DFT results

| Compound | Space group | System | Method | Remark | Result |
|---|---|---|---|---|---|
| YRhSi | Pnma | r2SCAN structure, axes b < a < c | LAK | - | mean Fermi velocity 4.02 ×10⁵ m/s |
| Ta(CH3O)2 adsorbed on Si-terminated TaSi2(10-12) | - | - | r2SCAN+rVV10//rev-vdW-DF2 | the same calculation in rev-vdW-DF2 missed its lab check | formation energy (against Ta(s), CH4(g), H2O(g) and H2(g)) -0.43 eV |
| clean Si(001)-(2×1) surface | - | band of the antisymmetric Si-H stretch of SiH2 bonded to Si (mixed with the Si-H stretch of SiH2 bonded to Ge and Si; one mode per cell) at the reacting site after the step Si2H6(g) → Si2H5* + H* (at the two atoms of one dimer (bare Si and bare Ge)), 2.4 nm² supercell | r2SCAN+rVV10 | not checked against measurements; this method's intensities are noisy on Si and Ge, and weak ones by twofold or more; the product may have lower forms | infrared intensity (per cell, field normal to the surface) 39 km/mol |
| polar orthorhombic (Pca21) HfO2 with Sn on 6.25% of the cation sites and uncompensated vacancies on 1.56% of the O sites | - | stress-free, one quasi-random Hf30Sn2O63 cell | r2SCAN+rVV10 | - | effective coordination number of Sn 6.0; mean bond length of Sn 2.202 Å; effective coordination number of Hf 6.7; mean bond length of Hf 2.128 Å; effective coordination number of O 3.4; mean bond length of O 2.129 Å |
| isolated system of one neutral cobalt atom and one neutral xenon atom | - | lowest state found, impact parameter b = 0, vs. E$_{cm}$ | scalar-relativistic r2SCAN | not checked against measurements; r2SCAN's free Co atom has a configuration that isn't the lowest in CCSD(T) | distance of closest approach (at 1 eV) 2.162 Å; distance of closest approach (at 3 eV) 1.917 Å; distance of closest approach (at 10 eV) 1.636 Å; distance of closest approach (at 30 eV) 1.382 Å; distance of closest approach (at 100 eV) 1.099 Å |
| polar Pca2₁ ZrO$_2$ containing Ba on 6.25% of cation sites together with compensating O-site vacancies on 3.12% of O sites | - | one Zr$_{30}$Ba$_2$O$_{62}$ quasi-random supercell as a single-domain (111) film, equibiaxial strain of -2%, Voigt axes set with 1 on the long axis and 3 on the polarization vector counted from the fluorite structure | GGA-PBEsol | not checked against measurements | elastic constant C44 75 GPa; elastic constant C55 68 GPa; elastic constant C66 86 GPa |
| originally adsorbate-free NiSi(010) (space group setting Pnma, shortest cell edge b) after an uptake of 10.6 Br atoms/nm² | - | reaction HBr(g) → Br(surface) + 1/2 H2(g), surface unit cell of 1.13 nm² | RPBE//r2SCAN+rVV10 | not checked against measurements; a rebuilt layer, which a real surface needn't reach; the starting surface has a lower form | mean reaction energy (from zero up to this coverage) -0.60 eV |
| third transition state in the aqueous cleavage of the Si-Si bond of Si(OH)3-SiH3 (a cluster model of silicon) by water | - | 2 further explicit waters, in pure water, associative path; at this point: Si-Si breaks | ωB97M-V/SMD//B3LYP-D4 | - | Si-Si Wiberg bond order (bond to the leaving group) 0.13; intrinsic atomic orbital charge on the central Si 1.92 e; intrinsic atomic orbital charge on the leaving Si -0.31 e |
| β-Si$_3$N$_4$(0001) with 6.0 NH$_2$/nm² and 6.0 NH/nm² | - | band of the free N-H stretch of weakly hydrogen-bonded NH2 bonded to Hf and Si (one mode per cell) at the reacting site before the step N-HfCl3* + NH3 → N-HfCl2(NH2)* + HCl (earlier: HfCl4 binds at N-H and loses Cl as HCl), 1.5 nm² supercell | rev-vdW-DF2 | such values missed their lab check in r2SCAN+rVV10 | harmonic wavenumber 3364 cm-1 |
| polar Pca2₁ ZrO$_2$ containing Y on 6.25% of cation sites together with compensating O-site vacancies on 1.56% of O sites | - | one Zr$_{30}$Y$_2$O$_{63}$ quasi-random supercell as a single-domain (111) film, equibiaxial strain of -3%, Voigt axes set with 1 on the long axis and 3 on the polarization vector counted from the fluorite structure | GGA-PBEsol | not checked against measurements | elastic constant C11 387 GPa; elastic constant C22 381 GPa; elastic constant C33 368 GPa; elastic constant C23 133 GPa; elastic constant C13 155 GPa; elastic constant C12 186 GPa |
| one Hf atom on a suspended graphene membrane with two adjacent carbon atoms missing | - | - | HSE06+rVV10 on r2SCAN+rVV10 geometries | the same calculation in r2SCAN+rVV10 missed its lab check | binding energy (at its deepest site, against the free atom, positive if bound) 8.76 eV; energy relative to the free atom (at the transition state for passing through) -6.65 eV; energy relative to an adatom on the pristine sheet (at its deepest site) -7.14 eV; energy relative to an adatom on the pristine sheet (at the transition state for passing through) -5.03 eV |
| pristine anatase TiO$_2$(101) | - | ordered monolayer of the thiol C12H26S (R-SH → RS* + H*, R = dodecyl, H* on a surface anion), packing density 2.58 molecules/nm², 1 per supercell | optB88-vdW on rev-vdW-DF2 geometries | not checked against measurements; protons moved, so the layer isn't quite the equation's product | reaction energy per molecule (from the uncoated surface and the gas, negative if favourable) -2.22 eV |
| gas-phase dissociation MoCl5(NMe3)⁻ → MoCl5⁻ + NMe3 | - | - | ωB97M-V//ωB97X-D3(BJ) | not checked against measurements; far from the other functionals | dissociation energy at 0 K 0.67 eV |
| gas-phase dissociative electron attachment e⁻ + CH2FCH=CH2 → C2H3⁻ + CH2F | - | parent molecule: 3-fluoropropene | B2GP-PLYP-D3(BJ)//ωB97X-D3(BJ) | not checked against measurements | thermochemical threshold energy at 0 K 3.66 eV |
| monoclinic HfO$_2$ | P2$_1$/c, No. 14 | Si dopant on a Hf site neighboring H in an interstitial position ($\mathrm{Si_{Hf}}$–$\mathrm{H_{i}}$), C1-symmetric defect with net charge -1 | HSE06 at r2SCAN's lattice | - | bond length Si-H (at the defect) 1.401 Å |
| tetragonal Zr$_2$Al | I4/mcm, No. 140 | monocrystalline with (110) top facet, current flow in the plane of that facet and normal to [001], zero surface specularity | r2SCAN + a Boltzmann size-effect model | not checked against measurements; its bulk resistivity comes from a calculation that missed its lab check | square-wire resistivity at 295 K (5 nm wide) 75.8 μΩ cm; square-wire resistivity at 295 K (10 nm wide) 63.7 μΩ cm; square-wire resistivity at 295 K (20 nm wide) 57.8 μΩ cm |